Bis(ethylcyclopentadienyl)ruthenium adsorbed on a full inhibitor layer of butylamine (bound by BuNH2 → C4H10N* + ½ H2; 2.5 per nm²) on clean Ru(0001) surface (1.57 nm² periodic slab model) was studied in r2SCAN+rVV10 (remark: not checked against measurements), where its molecular adsorption energy (negative if bound) equals -0.91 eV.
1-hexene adsorbed on methylated amorphous SiO2 (a model of SiOCH), with 2.8 Si-CH3 and 1.4 OH per nm² (1.45 nm² cell) was studied in rev-vdW-DF2//r2SCAN+rVV10 (remark: not checked against measurements; one patch of a glass that a learned potential made; the slab may have a lower form), where its molecular adsorption energy (negative if bound) equals -0.63 eV.
Tris(acetylacetonato)ruthenium adsorbed on a full inhibitor layer of acetic acid (bound by AcOH + NH2* → C2H3O2* + NH3; 4.3 per nm²) on amorphous Si3N4 with 4.3 NH2 and 4.3 NH per nm² (1.16 nm² cell) was studied in HSE06-D3(BJ)//r2SCAN+rVV10 (remark: not checked against measurements; crowded by its periodic images; one patch of a glass that a learned potential made; the slab has a lower form), where its molecular adsorption energy (negative if bound) equals -1.04 eV.
Within HSE06-D3(BJ)//r2SCAN+rVV10, tetrakis(dimethylamido)hafnium adsorbed on a full inhibitor layer of (dimethylamino)trimethylsilane (bound by SiMe3(NMe2) + H* → SiC3H9* + C2H7N; 2.7 per nm²) on amorphous Al2O3 with 7.2 OH per nm² (1.11 nm² cell) (remark: not checked against measurements; one patch of a glass that a learned potential made; the slab has a lower form) is found to have a molecular adsorption energy (negative if bound) of -0.86 eV.
NH3 adsorbed on a full inhibitor layer of (dimethylamino)trimethylsilane (bound by SiMe3(NMe2) → SiC5H14N* + ½ H2; 2.0 per nm²) on clean W(110) surface (1.48 nm² periodic slab model) was studied in RPBE//r2SCAN+rVV10 (remark: r2SCAN+rVV10 missed its lab check on layers' densities and losses; includes a rearrangement of the surface), where its molecular adsorption energy (negative if bound) equals -0.01 eV.
Within HSE06-D3(BJ)//r2SCAN+rVV10, bis(cyclopentadienyl)dimethylhafnium adsorbed on a full inhibitor layer of bis(dimethylamino)dimethylsilane (bound by SiMe2(NMe2)2 + H* → SiC4H12N* + C2H7N; 1.7 per nm²), less one molecule per cell, on amorphous HfO2 with 6.7 OH/nm² (1.19 nm² periodic slab model) (remark: not checked against measurements; one patch of a glass that a learned potential made) is found to have a molecular adsorption energy (negative if bound) of -1.44 eV.
H2 adsorbed on TiN(111) + 1 ML O (next-layer N sites) + 1/3 ML H (on O) (0.93 nm² periodic slab model) was studied in r2SCAN+rVV10 (remark: not checked against measurements), where its molecular adsorption energy (negative if bound) equals -0.08 eV.
MoCl5 adsorbed on a full inhibitor layer of 3-hexyne (bound by hexyne → C6H9* + ½ H2; 3.3 per nm²), less one molecule per cell, on clean Mo(110) surface (1.54 nm² periodic slab model) was studied in optB88-vdW//r2SCAN+rVV10 (remark: not checked against measurements), where its molecular adsorption energy (negative if bound) equals -4.46 eV.
Within r2SCAN+rVV10, MoCl5 adsorbed on clean Cu(111) surface (0.88 nm² periodic slab model) is found to have a molecular adsorption energy (negative if bound) of -3.84 eV.
Tetrakis(dimethylamido)molybdenum adsorbed on Cu2O(100) with 5.6 bridging OH/nm² (model of native copper oxide) (1.43 nm² periodic slab model) was studied in HSE06-D3(BJ)//r2SCAN+rVV10 (remark: not checked against measurements), where its molecular adsorption energy (negative if bound) equals -1.25 eV.
Within HSE06-D3(BJ)//r2SCAN+rVV10, tetrakis(dimethylamido)hafnium adsorbed on a full inhibitor layer of butanethiol (bound by BuSH + OH* → C4H9S* + H2O; 4.1 per nm²), less one molecule per cell, on OH-terminated a-MoO3 (4.1 OH/nm²) as a model for molybdenum native oxide (1.46 nm² periodic slab model) (remark: not checked against measurements; one patch of a glass that a learned potential made) is found to have a molecular adsorption energy (negative if bound) of -0.78 eV.